First-principles data

Task: estimate the r2SCAN meta-GGA result for H at interstitial positions of the Σ5 (210)[001] symmetric tilt grain boundary in fcc Cu (1 H per 0.14 nm² of GB, tension ⊥ GB, 0 K, fixed lateral cell, 30-site bicrystal, min. lateral size 3.6 Å, GB–GB distance 12 Å) (remark: not checked against measurements).
Answer: change in the ideal tensile strength from the clean boundary's -26.9 %

Task: estimate the RPBE result for Zr substituting for Ni at the Σ5 (210)[001] symmetric tilt grain boundary in CsCl-type NiAl (1 Zr per 0.37 nm² of GB, tension ⊥ GB, 0 K, fixed lateral cell, 88-site bicrystal, min. lateral size 5.7 Å, GB–GB distance 14 Å) (remark: not checked against measurements; the boundary with Zr gave way in part first, so it may depend much on the loading steps).
Answer: change in the ideal tensile strength from the clean boundary's -25.3 %